Computed values

TASK gives WMoSe2Te2 in C2/m a directionally averaged hole effective mass (harmonic mean) of 1.150 m_e. HSE06+D3(BJ) gives CdVO3 in P-1 (remark: doubtful) a directionally averaged hole effective mass (harmonic mean) of 0.419 m_e. PBEsol+D3(BJ) gives Cs₂F₅OSb in No. 107 (remark: doubtful) a directionally averaged hole effective mass (harmonic mean) of 3.836 m_e. HISS+SOC gives KPdH in Cmcm (remark: doubtful) a directionally averaged hole effective mass (harmonic mean) of 1.442 m_e. r2SCAN+D3(BJ)+SOC predicts that a nanosheet of CaCdI₄ in No. 12 (1 monolayer) has a directionally averaged hole effective mass (harmonic mean) of 0.587 m_e. r²SCAN gives Cu4InGaAl2S8 in Amm2 a directionally averaged hole effective mass (harmonic mean) of 0.567 m_e, a median of the optical transition energies of 5.935 eV and a mixing enthalpy with respect to I4̄2m Cu₂InAlS₄ and I4̄2m Cu₂GaAlS₄ of 5.274 meV atom⁻¹. r²SCAN predicts that Ba3Mo2O9 in R-3c has a directionally averaged hole effective mass (harmonic mean) of 5.652 m_e. r²SCAN gives Ir₄P₄ScTa₂Y in No. 6 (remark: doubtful) a directionally averaged hole effective mass (harmonic mean) of 0.702 m_e. rev-vdW-DF2 gives a nanosheet of Pt₂SSe₂Te in No. 4 (1 monolayer) a directionally averaged hole effective mass (harmonic mean) of 0.707 m_e. GGA-PBEsol gives KNa2YCl6 in R-3 (remark: doubtful) a directionally averaged hole effective mass (harmonic mean) of 6.600 m_e. HSE12 predicts that a nanosheet of MnO₆Pd₂ in No. 162 (1 monolayer) has a directionally averaged hole effective mass (harmonic mean) of 2.316 m_e and a maximum local spin moment of 2.873 Bohr magnetons. r²SCAN predicts that Cs₄O₄Rh in No. 12 (remark: doubtful) has a directionally averaged hole effective mass (harmonic mean) of 2.714 m_e. r²SCAN predicts that S₂SnSr in No. 11 has a directionally averaged hole effective mass (harmonic mean) of 0.618 m_e, a VRH shear modulus G of 20.75 GPa, a VRH Young's modulus of 53.56 GPa, a ν_VRH of 0.290 and a vL (polycrystal) of 4.093 km s⁻¹. r²SCAN gives Ba5Sb2O2 in C2/m (remark: doubtful) a directionally averaged hole effective mass (harmonic mean) of 1.466 m_e. r²SCAN predicts that TiAuAl in F-43m has a directionally averaged hole effective mass (harmonic mean) of 1.630 m_e. r²SCAN predicts that AsBaO₈PSe in No. 8 (remark: doubtful) has a directionally averaged hole effective mass (harmonic mean) of 2.947 m_e. LDA predicts that Rb2K2OBr2 in I4/mmm (remark: doubtful) has a directionally averaged hole effective mass (harmonic mean) of 1.313 m_e. TASK gives F₄H₂HfK₂ in No. 38 (remark: doubtful) a directionally averaged hole effective mass (harmonic mean) of 2.917 m_e. GGA-PBEsol predicts that BeGeP₄SnZn in No. 82 has a directionally averaged hole effective mass (harmonic mean) of 0.207 m_e, a VRH shear modulus G of 49.83 GPa, a VRH Young's modulus of 124.0 GPa, a single-crystal elastic constant C11 of 125.6 GPa, a single-crystal elastic constant C12 of 57.14 GPa and a single-crystal elastic constant C13 of 57.46 GPa. GGA-PBEsol gives Hf₄MgN₈Zn₃ in No. 5 (remark: doubtful: it relaxed to a cell whose proportions differ from the given one's by over 8%) a directionally averaged hole effective mass (harmonic mean) of 1.779 m_e, a median of the optical transition energies of 5.940 eV and a mixing enthalpy with respect to I4̄2d ZnHfN₂ and I4̄2d MgHfN₂ of 1.050 meV atom⁻¹. r²SCAN gives AgAl₄Au₃O₈ in No. 44 (remark: doubtful) a directionally averaged hole effective mass (harmonic mean) of 0.481 m_e. GGA-PBEsol gives AlCsH₆KLi in No. 216 a directionally averaged hole effective mass (harmonic mean) of 0.626 m_e, a VRH shear modulus G of 18.68 GPa, a VRH Young's modulus of 46.37 GPa, a highest zone-center phonon frequency of the computed cell of 1384 cm⁻¹, a ν_VRH of 0.241 and a vL (polycrystal) of 4.509 km s⁻¹. GGA-PBEsol predicts that AgSTeY in No. 4 has a directionally averaged hole effective mass (harmonic mean) of 0.405 m_e, a VRH shear modulus G of 26.13 GPa, a VRH Young's modulus of 68.22 GPa, a highest zone-center phonon frequency of the computed cell of 277.9 cm⁻¹, a ν_VRH of 0.305 and a vL (polycrystal) of 3.930 km s⁻¹. EV93 predicts that Cd₆SSe₄Te in No. 21 has a directionally averaged hole effective mass (harmonic mean) of 0.319 m_e.